At the r²SCAN+D3(BJ) level, PtSSe (P3̄m1) shows a density of states within about 0.4 eV of the Fermi energy of 0.187 states/eV per atom.
According to r2SCAN, K₄InBr₂Cl₃ (C2/m) has a directional harmonic mean hole mass ⟨1/m_h*⟩⁻¹ of 1.022 m0 and a K₄InBr₅–K₄InCl₅ mixing energy (I4/m endmembers as reference) of 5.790 meV/atom.
According to HSE06, a Na-for-Sn substitution (NaSn) in A15 Mo₃Sn (1 in 8) has an energy of substitution of 3.57 eV.
At the r2SCAN level, a Ge-for-Zn substitution (GeZn) in zinc monoselenide (1 in 16) shows an energy of substitution of 2.41 eV.
At the r²SCAN+SOC level, a Si-for-Ga substitution (SiGa) in Sc₂Ag₃Ga₂ (C2/m) (1 in 8) shows a density of states within about 0.4 eV of the Fermi energy of 0.497 states/eV per atom.
At the HISS level, the (010) face of Pb₃CdSnTe₅ (Cm) (4.5 Å film) shows a theoretical E_gap of 1.90 eV.
At the PBEsol level, the (001) face of V₂MoGe₆ (C222) (6.6 Å film) shows an E_vac − E_F of 4.33 eV.
At the r2SCAN level, Bi substituting for Se (3-fold site) in Ga2Se3 (I41md) (1 in 24) shows an energy of substitution of 2.26 eV.
At the PBEsol level, the (101̄0) face of Mg₃Y₃CuSi₂ (P6̄2m) (18.5 Å film) shows an E_surf of 1.41 J m⁻².
At the HSE06 level, Fe substituting for Mo in Nb2MoReSe8 (Pmm2) (1 in 4) shows a cell spin magnetic moment of 3.489 μB and a maximum spin magnetic moment on a single atom of 2.866 μB.
At the r2SCAN level, a neutral missing Ni atom (VNi) in LaScNi₄ (F4̄3m) (24-atom cell) shows an average nearest-neighbor outward relaxation at the defect site of 0.061 Å and a displacement d_max of the most displaced host atom of 0.257 Å.
At the r²SCAN+SOC level, a Si-for-Ga substitution (SiGa) (next to 12 Ga) in AgGa₇ (Fm3̄m) (1 in 28) (remark: doubtful) shows a density of states within about 0.4 eV of the Fermi energy of 0.368 states/eV per atom.
At the PET-MAD-S 1.6 (machine-learned potential) level, Ti₅Ru₃ (P4/mmm) shows a ΔE_f of -0.67 eV/atom.
At the PBEsol level, neutral H at an interstitial site (Hᵢ) in BaIrGaO₆ (P312) (27-atom cell, from the pure elements) shows an E_form of -1.41 eV.
At the PBEsol level, a neutral W vacancy (4-fold site) in AgBiW2O8 (C2/m) (24-atom cell, from the pure elements) shows an E_form of 14.03 eV.
At the SCAN level, Ag₂AuVS₄ (I4̄2m) shows a density of states within about 0.4 eV of the Fermi energy of 0.228 states/eV per atom.
At the HSE06 level, Zn₂Sn₂BiAsSb₂ (P1) (remark: doubtful) shows a theoretical E_gap of 0.26 eV.
According to HSEsol, the (100) surface of CuTa2O6 (P-1) (10.9 Å film) (remark: not the ground state) has a maximum spin magnetic moment on a single atom of 0.767 μB.
At the PBEsol level, the (010) face of La₅FeAg₂ (Pbam) (6.1 Å film) shows an average distance from each atom to its closest neighbor of 2.790 Å, a slab thickness d between the centres of the outermost atoms of 4.344 Å and a closest atom–atom distance of 2.555 Å.
At the MGGAC level, TiAl3-type Pd3In (I4/mmm) shows a density of states within about 0.4 eV of the Fermi energy of 0.459 states/eV per atom.
According to PBEsol+DMFT, Pd₆AuZn (P4/mmm) has a maximum long-time d-shell magnetic moment in the paramagnetic phase of 0.087 μB and an instantaneous d-shell moment (maximum over sites) of 0.667 μB.
According to r2SCAN, a neutral Sb vacancy (site 2 of 4) in Al3PSb2 (Pm) (48-atom cell) has an average nearest-neighbor outward relaxation at the defect site of -0.182 Å and a displacement d_max of the most displaced host atom of 0.647 Å.
According to vdW-DF-cx, Ti₃Si₂Ge₄ (C2) (remark: doubtful: it includes the strain energy of another functional's geometry) has a TiSi₂–TiGe₂ mixing energy (P6222 endmembers as reference) of 20.75 meV/atom.
According to MACE-MPA-0 (machine-learned potential), the (100) face of Ni₂Ge₃O₈ (C2/m) (9.4 Å film) has an E_surf of 0.78 J m⁻².
According to HSE06, the (001) face of Pb₂RuBiO₆ (P2₁/c) (12.5 Å film) (remark: not the ground state) has a maximum spin magnetic moment on a single atom of 1.730 μB.
According to r²SCAN+D3(BJ)-ATM, a Br-for-F substitution (BrF) (next to 4 Rb) in Rb₃PdF₅ (P4/mbm) (1 in 20) has an energy of substitution of 2.13 eV.
At the MS1 level, the (110) face of NbCuAl (I4mm) (16.2 Å film) shows a density of states within about 0.2 eV of the Fermi energy of 0.466 states/eV per atom.
According to r²SCAN+rVV10, the (010) face of ThZrTiO₆ (Cm) (5.8 Å film) (remark: doubtful: it includes the strain energy of another functional's geometry) has an E_surf of 1.28 J m⁻².
According to r2SCAN, a neutral O vacancy in La5B2N4O2 (P-1) (26-atom cell, from the pure elements) has an E_form of 6.63 eV.
According to PET-OMAD-S (machine-learned potential), a Cl-for-Te substitution (ClTe) (site 4 of 4) in trigonal GST427 (1 in 28) (remark: doubtful: it includes the strain energy of another functional's geometry) has an energy of substitution of -0.46 eV.
At the r2SCAN level, a neutral missing Ga atom (VGa) (next to 3 As and 1 Sb) in Ga₄PAs₂Sb (Pm) (32-atom cell) shows an average nearest-neighbor outward relaxation at the defect site of -0.289 Å and a displacement d_max of the most displaced host atom of 0.773 Å.
At the HSE06 level, a neutral Na antisite on the Al site (NaAl) in NaAlSe₂ (C2/m) (48-atom cell) shows a theoretical maximum bandgap in the neighbourhood of the Fermi energy of 2.755 eV and a theoretical electronic gap between occupied and empty levels of 2.755 eV.